Compound; Space group; System; Theory; Remark; Result
cleavage of free SiH₂(NCO)⁺ into SiH(NCO) and H with the charge retained on the H fragment; -; -; ωB97M-V//ωB97X-D3(BJ); not checked against measurements; energy of dissociation at 0 K 8.41 eV
perovskite BaTiO3 with 2 Zr for Ti in 8 formula units; -; one quasi-random cell, stress-free, space group Cm, pseudocubic axes a ≤ b ≤ c; DFT (LDA); "not checked against measurements; the cell is polar, so this may be a frozen ferroelectric's response; includes local shifts around the defects"; ionic polarization calculated from formal charges 19.8 μC cm⁻²
sinoite (disilicon dinitride oxide); -; pair made of fluorine replacing oxygen and an interstitial hydrogen atom, charge -1, spin 1/2, about Cs symmetry, nucleus: Si with 1 H at 1.76 Å, 3 N at 1.79 to 1.81 Å, 1 F at 1.90 Å and 1 Si at 2.47 Å, with the most spin, mean of 2 alike; PBEsol on HSE06 geometries; this charge is never the stable one; spin density integrated over the atom's Voronoi cell 0.230 electrons
reaction of adsorbed Al(CH₃)₃Cl with adsorbed MoCl₃ to form adsorbed Al(CH₃)₂Cl and Mo(CH₃)Cl₃ on Mo(111); -; -; rev-vdW-DF2; "this method missed its lab check; the barrier may be far too high, as the path may not begin at the reactant's lowest pose; only an estimate, as no saddle converged"; activation energy Ea (reference: reactants adsorbed separately) 2.43 eV
an isolated pair of neutral N and Al atoms; -; lowest electronic state found, the interaction energy over the bare nuclei's repulsion; scalar-relativistic r2SCAN; not checked against measurements; "screening function at an interatomic distance of 0.07 Å 0.629; screening function at an interatomic distance of 0.1 Å 0.533; screening function at an interatomic distance of 0.125 Å 0.468; screening function at an interatomic distance of 0.15 Å 0.415; screening function at an interatomic distance of 0.2 Å 0.335; screening function at an interatomic distance of 0.25 Å 0.275"
CH₃CNCH₃(a) → CH₃CNCH₂(a) + H(a) on NiSi(111)-Ni/Si; -; -; RPBE//rev-vdW-DF2; not checked against measurements; reaction energy with each species adsorbed separately 0.37 eV
SiCl3I adsorbed on Si-terminated tetragonal MoSi2(112); -; -; r2SCAN+rVV10//rev-vdW-DF2; the same calculation in rev-vdW-DF2 missed its lab check; "adsorption energy, with more negative values meaning stronger binding -0.53 eV; ΔEf [HCl(g)/SiH₄(g)/HI(g)/H₂(g) reference] -3.68 eV"
α-cristobalite SiO2(101) with 4.9 single silanols per nm²; -; "Al atom (in C4H10AlO4; bonded to O and C, and to 2 O of the surface) of the adsorbed product of the step O-AlMe(OiPr)* + O3 → O-Al(OiPr)(CH2-OOOH)* (earlier: AlMe2(OiPr) monomer binds at O-H and loses Me as CH4), coverage 0.61 per nm²"; HSE06 ΔSCF on r2SCAN+rVV10 geometries; "not checked against measurements; the product may have lower forms"; Al 2p3/2 core-level binding energy shift ΔEB referenced to Al bonded to O and 2 C in the free Al(CH3)2(OiPr) molecule 0.26 eV
thermal-mode ALD of Al₃Ta, step 1 Ta(CH₃O)₅, step 2 Al(CH₃)₂Cl, step 3 H₂, on the Al-terminated Al₃Ta(110) growth surface; -; doses: 10 Pa for 2 s then 100 Pa for 10 s then 100 Pa for 10 s, with 5 s purges; a mean-field microkinetic model on RPBE//rev-vdW-DF2 (worse than guessing on published processes); "this model missed its lab check; the model has no sink for the precursor's carbon, so any that stays limits growth; saturation is unsure, as dense layers rebuild the surface; no growth of Al3Ta, with solid TaC favoured; that may be false, as this functional puts deposition too far uphill"; "net Al GPC at 100 °C 0.00 atoms/nm²; net Ta GPC at 100 °C 0.00 atoms/nm²"
hydroxylated α-Al₂O₃ (0001) facet with bridge-bonded OH at a surface concentration of 15.3/nm²; -; "surface O atom (bonded to 2 Al, and to Hf of the adsorbate; accepting an H bond from O; level with the adsorbate-free surface's top heavy atom) beside the adsorbed product of the step O-Hf(NEtMe)3* + H2O → O-Hf(NEtMe)2(OH)* + HNEtMe (earlier: Hf(NEtMe)4 binds at O-H and loses NEtMe as HNEtMe), surface coverage 0.73 nm⁻²"; r2SCAN+rVV10; the product may have lower forms; "shortest O–Al bond length 1.79 Å; maximum bond distance r_max(O–Al) 1.90 Å; surface–adsorbate O–Hf bond length 2.05 Å; acceptor···H separation in the H bond accepted from O–H 2.16 Å"
short-circuited Cr(001)/BaTiO₃(001)/Cr(001) capacitor with a tetragonal P4mm film; -; 16 cation planes thick, ending in TiO2 below and BaO above, bcc Cr strained to fit the film, single domain, polarized away from the top interface, reached by spontaneous reversal from the opposite polarity, planes counted from the interface that the polarization points away from; r2SCAN+rVV10; not checked against measurements; "N(EF) in cation plane 1 0.038 per eV per cation; N(EF) in cation plane 2 0.42 per eV per cation; N(EF) in cation plane 3 0.0056 per eV per cation; N(EF) in cation plane 4 0.53 per eV per cation; N(EF) in cation plane 5 0.0055 per eV per cation; N(EF) in cation plane 6 0.36 per eV per cation"
monoclinic ZrO2; P21/c; interstitial F next to interstitial H, charge +1, spin 1/2, about C1 symmetry, nucleus: F with 2 O at 2.14 to 2.31 Å and 3 Zr at 2.25 to 2.47 Å, part of the defect, 2.14 Å from the atom with the most spin; PBEsol on HSE06 geometries; in a test radical the isotropic part was over 25% off the all-electron value; "Fermi contact hyperfine constant for ¹⁹F 249 MHz; b(¹⁹F) in A∥ = a + 2b 165 MHz"
clean a-InGaZnO₄ slab; -; "surface Ga atom (bonded to 3 O, and to C of the adsorbate; 1.9 Å below the adsorbate-free surface's top heavy atom) beside intact adsorbed hexafluorobutadiene, surface coverage 0.86 nm⁻²"; r2SCAN on r2SCAN+rVV10 geometries; "one small patch, and a learned potential made the glass; a bond of the surface opens"; "Q_Bader of Ga (ground state) 1.66 e; QTAIM charge of Ga in the presence of the core hole, including the hole's charge 1.99 e"
HMe-amd adsorbed on Rh(111); -; HMe-amd: N,N'-dimethylacetamidine; rev-vdW-DF2; this method missed its lab check; "adsorption energy, with more negative values meaning stronger binding -2.05 eV; ΔEf (vs. CH₄(g), NH₃(g), H₂(g)) 2.49 eV"
CoSi; P213; free-standing 0.66 nm thick (100) film, 12 atomic layers, both faces Co/Si-terminated and cut 0.87 Å above the next Co/Si layer, 300 K, current along the less conductive in-plane <100> axis; PBEsol on rescaled r2SCAN geometries; "not checked against measurements; functionals differ widely on its moments"; "ballistic conductance divided by width (Gb/W) 3.41 G₀/nm; ballistic conductance per unit cross-sectional area 0.402 ×10¹⁵ S/m²; ballistic conductance per unit area relative to bulk 5.31; conductivity normalised by its bulk value at the same constant τ 5.32; percentage of ballistic conductance carried by majority-spin electrons 55 %"
gaseous Hf(SiH3)Cl3; -; -; PBE0-D3(BJ); -; "permanent electric dipole moment 0.63 D; HOMO level -7.77 eV; calculated energy difference between the LUMO and the HOMO 5.34 eV; zero-point vibrational correction 71.6 kJ/mol; molar entropy under standard conditions of pressure, 298 K 410 J/(mol K); calculated harmonic wavenumber of the strongest IR absorption band 836 1/cm"